With DFT-PBEsol, we obtain for Cd2SnGeP2As2 [C2] a transverse speed of sound in a polycrystal of 2.369 km/s and an elastic Debye temperature of 269.6 K.
With SevenNet-0 (machine-learned potential), we obtain for Ti8MnFe5Pd2 [I4/mmm] a transverse speed of sound in a polycrystal of 2.289 km/s and an elastic Debye temperature of 322.5 K.
Calculations on NiPd5C2 [C2] with PET-OMat-S (machine-learned potential) yield a transverse speed of sound in a polycrystal of 2.183 km/s and an elastic Debye temperature of 312.4 K.
With PET-MAD-S 1.6 (machine-learned potential), we obtain for Hf3Ti3Si4 [Amm2] a transverse speed of sound in a polycrystal of 3.364 km/s and an elastic Debye temperature of 433.9 K.
Calculations on YScIn4N6 [C2/m] with DFT-r2SCAN yield a transverse speed of sound in a polycrystal of 3.796 km/s and an elastic Debye temperature of 536.6 K.
Calculations on LaY5P2As4 [C2/m] with PET-OMat-S (machine-learned potential) yield a transverse speed of sound in a polycrystal of 3.008 km/s and an elastic Debye temperature of 340.0 K.
With PET-OMat-S (machine-learned potential), we obtain for Cu2Hg4Al2TeSe7 [Pm] a transverse speed of sound in a polycrystal of 1.693 km/s and an elastic Debye temperature of 188.7 K.
With PET-OMAD-S (machine-learned potential), we obtain for RuOs2P12 [P-1] a transverse speed of sound in a polycrystal of 3.985 km/s and an elastic Debye temperature of 529.0 K.